Calculated properties

formula & system & method & remark & ¹⁷O isotropic hfcc [MHz] & principal ¹⁷O hyperfine coupling constant of smallest magnitude [MHz] & principal ¹⁷O HFCC (middle in magnitude) [MHz] & largest-magnitude ¹⁷O A-tensor principal component [MHz] \\
\hline
InGaZnO$_{4}$ (amorphous, low density, 4.75 g/cm³) & O atom (neighbours Ga at 1.86 Å (which has 4 O), Zn at 1.96 Å (4 O), In at 2.10 Å (4 O); 3.12 Å from the defect) at an O vacancy (charge +1; the missing O was bonded to 2 In and 1 Ga; nearest metals Ga at 1.9 Å, In at 2.0 Å, In at 2.5 Å, Ga at 3.3 Å and In at 3.7 Å) & r2SCAN meta-GGA & not checked against measurements; a learned potential made the glass; this form is never the stable one in HSE06 & -46.5 & -35.6 & -36.0 & -67.9 \\
Ga-Zn-O in the amorphous phase (Ga:Zn at. ratio 5:1) & O atom (neighbours Ga at 1.84 Å (which has 4 O), Ga at 1.85 Å (4 O), Ga at 1.93 Å (3 O); 3.67 Å from the defect) at an O vacancy (charge +1; the missing O was bonded to 3 Ga; nearest metals Ga at 1.8 Å, Ga at 2.1 Å, Ga at 2.6 Å, Ga at 3.1 Å and Ga at 3.1 Å) & LAK on r²SCAN geometries & not checked against measurements; a learned potential made the glass; this form is never the stable one in HSE06 & -58.3 & -50.2 & -50.5 & -74.1 \\
amorphous In-Ga oxide (In:Ga = 1:5) & O atom (neighbours Ga at 1.85 Å (which has 4 O), Ga at 1.90 Å (4 O), Ga at 1.96 Å (5 O); 2.46 Å from the defect) at an O vacancy holding two H (charge +1; as two H on metals; the missing O was bonded to 1 In and 3 Ga; nearest metals Ga at 2.1 Å, Ga at 2.3 Å, In at 2.3 Å, Ga at 2.9 Å and In at 3.6 Å) & r2SCAN meta-GGA & a learned potential made the glass; the structure isn't a minimum in HSE06; this form is never the stable one in HSE06 & -22.9 & -8.4 & -9.1 & -51.0 \\
amorphous In-Ga-Zn oxide (In:Ga:Zn = 1:3:2) & O atom (neighbours Ga at 1.83 Å (which has 3 O), Ga at 1.87 Å (4 O), Zn at 1.99 Å (4 O); 2.79 Å from the defect) at an O vacancy (charge +1; the missing O was bonded to 3 Ga; nearest metals Ga at 1.7 Å, Ga at 1.7 Å, Zn at 3.1 Å, Ga at 3.3 Å and Zn at 3.3 Å) & LAK on r²SCAN geometries & not checked against measurements; a learned potential made the glass; this form is never the stable one in HSE06 & -32.5 & -21.9 & -22.2 & -53.5 \\
Ga-Zn-O in the amorphous phase (Ga:Zn at. ratio 1:1) & O atom (neighbours Ga at 1.85 Å (which has 4 O), Ga at 1.86 Å (5 O), Ga at 1.96 Å (4 O); 2.92 Å from the defect) at an O vacancy (charge +1; the missing O was bonded to 2 Ga and 1 Zn; nearest metals Ga at 1.8 Å, Ga at 1.9 Å, Zn at 2.6 Å, Ga at 3.5 Å and Ga at 3.8 Å) & LAK on r²SCAN geometries & not checked against measurements; a learned potential made the glass; this form is never the stable one in HSE06 & -34.6 & -24.8 & -25.0 & -54.1 \\
In-Zn-O in the amorphous phase (In:Zn at. ratio 1:2) & O atom (neighbours Zn at 2.00 Å (which has 4 O), Zn at 2.00 Å (4 O), Zn at 2.05 Å (4 O), In at 2.13 Å (3 O); 4.17 Å from the defect) at an O vacancy holding one H (charge 0; as H on metal; the missing O was bonded to 3 Zn; nearest metals Zn at 1.6 Å, Zn at 1.7 Å, Zn at 2.8 Å, Zn at 3.1 Å and In at 3.2 Å) & HSE06 on r²SCAN geometries & not checked against measurements; a learned potential made the glass; this form is never the stable one in HSE06 & -37.4 & -24.0 & -24.2 & -63.9 \\
a-InGaZnO (In:Ga:Zn = 3:1:2) & O atom (neighbours Ga at 1.85 Å (which has 3 O), Zn at 1.99 Å (4 O), In at 2.22 Å (6 O); 2.9 Å from the defect) at an O vacancy holding one H (charge 0; as H on metal; the missing O was bonded to 3 In and 1 Ga; nearest metals Zn at 1.7 Å, Ga at 1.8 Å, In at 2.5 Å, Zn at 2.9 Å and Zn at 3.5 Å) & HSE06 on r²SCAN geometries & not checked against measurements; a learned potential made the glass; this form is never the stable one in HSE06 & -52.4 & -41.3 & -41.9 & -74.1 \\
amorphous In-Ga-Zn oxide (In:Ga:Zn = 4:1:1) & O atom (neighbours Zn at 1.95 Å (which has 4 O), Zn at 1.99 Å (5 O), Zn at 2.13 Å (4 O), In at 2.14 Å (3 O); 3.32 Å from the defect) at an O vacancy holding one H (charge 0; as H on metal; the missing O was bonded to 1 In and 2 Ga; nearest metals In at 1.9 Å, Zn at 2.0 Å, In at 2.4 Å, In at 2.5 Å and Ga at 3.4 Å) & r2SCAN meta-GGA & not checked against measurements; a learned potential made the glass; the structure isn't a minimum in HSE06; this form is never the stable one in HSE06 & -30.4 & -19.0 & -19.2 & -52.9 \\